DFT results

## rhombohedral BaTiO3, +1% uniaxial strain along [0001]
GW (G₀W₀@PBEsol) results
theoretical bandgap energy: 4.41 eV
expt.: unstrained BaTiO3 (perovskite, P4mm): band gap = 3.3 eV (approximate)

## 2H-CuAlO2 [P63/mmc, no. 194], +2% biaxial strain in the (0001) plane
DFT (PBEsol) results
strain energy per atom: 7.089 meV per atom

## calcium gallium tin hydride (CaGaSnH) [P3m1, no. 156]
DFT (PBE) results
remark: doubtful
avg. NN distance rNN: 2.186 angstrom

## Bi2Sb2Se3Te3 [Cm], +3% biaxial strain in the (001) plane, other dimensions held
PET-MAD-S 1.6+D3(BJ) (machine-learned potential) results
strain energy per atom: 10.81 meV per atom
mean in-plane stress (negative in compression): 1.697 GPa

## MgLu4Pd2Zn [R-3m], -1.2% biaxial strain in the (0001) plane
DFT (PBE) results
D(E) averaged from about 0.2 eV below to about 0.2 eV above EF: 0.523 states/eV per atom
strain energy per atom: 2.461 meV per atom
mean in-plane stress (negative in compression): -1.580 GPa

## titanium vanadium molybdenum silicide (Ti2VMoSi8) [C222, no. 21], +4.5% shear strain between [100] and [001]
DFT (PBE) results
D(E) averaged from about 0.4 eV below to about 0.4 eV above EF: 0.380 states/eV per atom
strain energy per atom: 10.86 meV per atom
σ_shear: 5.611 GPa

## Cu2InAlO4 [P-3m1]
WC results
remark: doubtful
directional harmonic mean hole mass ⟨1/mh*⟩⁻¹: 3.275 m_0

## gallium aluminum arsenide (GaAlAs2) [P3m1, no. 156]
DFT-LDA results
Debye temperature (elastic): 360.2 K

## Ga4PN3 [P-43m, no. 215], at 5 GPa
GFN1-xTB (tight binding) results
remark: without LO-TO splitting
ω_max(Γ): 439 cm-1

## cobalt nickel boride (CoNi3B2) [Fmm2, no. 42]
DFT (PBE) results
formation enthalpy: -0.26 eV atom⁻¹

## InAlB2Sb4 [Cm, no. 8]
DFT (PBE) results
D(E) averaged from about 0.2 eV below to about 0.2 eV above EF: 0.123 states/eV per atom

## Hf2Zr3N5 [R-3m], +3% biaxial strain in the (0001) plane, other dimensions held
DFT (PBE) results
avg. NN distance rNN: 2.316 angstrom
shortest Zr–X distance (X in the first shell): 2.335 angstrom
distance from zirconium to the furthest atom in its first coordination sphere: 2.370 angstrom

## Nb-Os-Al compound NbOs2Al [Fm-3m, no. 225]
DFT-LDA results
formation enthalpy: -0.42 eV atom⁻¹

## ZnSiN2 [P3m1]
PET-MAD-S 1.6 (machine-learned potential) results
cell volume per atom: 10.4 A^3/atom

## SiO2 [Ima2, no. 46], -0.75% uniaxial strain along [100]
Tersoff (force field) results
strain energy per atom: 0.134 meV per atom
applied uniaxial stress (σ > 0 for tension): -0.291 GPa

## indium telluride (In2Te3), sheet
DFT-LDA results
remark: without LO-TO splitting
ω_max(Γ): 150 cm-1